DFT results

NpGe3 [#123] | r2SCAN | net magnetic moment 0.00 μB/atom